When titanium vanadium oxide (Ti2VO4) (space group C2/m) (temperature: 300) is calculated with HSE06 hybrid DFT, the relative contribution of four-phonon processes to the scattering of heat-carrying modes at room temperature, from the Boltzmann transport equation with HSE06 is 3.4 % and the phonon mean-free-path at a normalised accumulated thermal conductivity of 0.5 at room temperature (Peierls–Boltzmann equation, HSE06) is 40.4 nm.